Simulation summary

r2SCAN+U with independent particles and HSE06's gap predicts that Cs6InGaNb8W8O48 [P1] (gap: HSE06, wavelength: 589, thickness: 500) has a polarization anisotropy of the absorption onset of 0.12 eV, a linear absorption coefficient at a wavelength of 589 nm of 0.00 per μm, a theoretical maximum solar cell efficiency for a film 500 nm thick of 1.4 %, a high-frequency dielectric constant ε∞ in the independent-particle approximation of 4.75 and a Vd of 15.3.
r2SCAN with independent particles and HSE06's gap gives Mg7Cd5O12 [No. 164] (gap: HSE06, wavelength: 589, thickness: 500) a polarization anisotropy of the absorption onset of 0.47 eV, a linear absorption coefficient at a wavelength of 589 nm of 0.58 per μm, a theoretical maximum solar cell efficiency for a film 500 nm thick of 10.7 % and a high-frequency dielectric constant ε∞ in the independent-particle approximation of 3.95.
r2SCAN+rVV10 with independent particles and G0W0's gap predicts that Cd(OH)Cl [No. 186] (gap: G0W0, wavelength: 589, thickness: 500) has a polarization anisotropy of the absorption onset of 0.68 eV, a linear absorption coefficient at a wavelength of 589 nm of 0.00 per μm, a theoretical maximum solar cell efficiency for a film 500 nm thick of 0.0 %, a high-frequency dielectric constant ε∞ in the independent-particle approximation of 3.17 and a Vd of 48.9.
r2SCAN with independent particles and r2SCANh's gap predicts that Cd27Be6Ga2S35 [No. 1] (gap: own, wavelength: 589, thickness: 500) has a polarization anisotropy of the absorption onset of 0.00 eV, a linear absorption coefficient at a wavelength of 589 nm of 1.37 per μm, a theoretical maximum solar cell efficiency for a film 500 nm thick of 21.0 % and a high-frequency dielectric constant ε∞ in the independent-particle approximation of 5.75.